Calculated properties

| crystal | symmetry | system | theory | remark | result |
|---|---|---|---|---|---|
| an extra La atom in amorphous Ru70Ta30 | - | relaxed from the largest voids, mean over sites | r²SCAN | a learned potential made the glass | La Bader charge at the local minimum 1.04 e; VB(La), relaxed site 17.9 Å3; local magnetic moment of La in the relaxed position 0 Bohr magnetons; shortest La–X distance (X = any atom), relaxed geometry 2.64 Å |
| an extra La atom in amorphous Ti35Al15N50 | - | relaxed from the largest voids, mean over sites | r²SCAN | a learned potential made the glass | La Bader charge at the local minimum 1.74 e; VB(La), relaxed site 18.7 Å3; local magnetic moment of La in the relaxed position 0 Bohr magnetons; shortest La–X distance (X = any atom), relaxed geometry 2.38 Å |
| RuSi | Pm-3m | La migration by the vacancy mechanism, on Si's site, paired with a vacancy of Si | r²SCAN | - | Bader charge of La in the lowest-energy configuration 1.04 e; local magnetic moment on La in the most stable configuration 0 Bohr magnetons; relaxation volume in the lowest-energy state 11.8 Å3; nearest lanthanum-ruthenium separation in the lowest-energy state 2.64 Å; nearest lanthanum-silicon separation in the lowest-energy state 3.01 Å |
| an extra La atom in amorphous SiO2 of low density | - | charge 0, mean over cells' lowest sites | r²SCAN | the glass is a bond-switching model | Bader charge on the La atom 2.12 e; net magnetic moment (spin) 1 Bohr magnetons |
| cubic WN (tungsten mononitride) | Pm-3m | interstitial La diffusion | r²SCAN | a structure wasn't relaxed in its final electronic state | Bader charge of La in the lowest-energy configuration 1.61 e; local magnetic moment on La in the most stable configuration 0 Bohr magnetons; relaxation volume in the lowest-energy state 18.6 Å3; nearest lanthanum-nitrogen separation in the lowest-energy state 2.51 Å; nearest lanthanum-tungsten separation in the lowest-energy state 2.96 Å |
| orthorhombic NiSi (nickel monosilicide) | Pnma | La diffusion via vacancies, Si-site species + V_Si pair, cell setting with b < a < c | r²SCAN | - | Bader charge of La in the lowest-energy configuration 1.39 e; local magnetic moment on La in the most stable configuration 0 Bohr magnetons; relaxation volume in the lowest-energy state 12.1 Å3; nearest lanthanum-nickel separation in the lowest-energy state 2.64 Å; nearest lanthanum-silicon separation in the lowest-energy state 2.87 Å |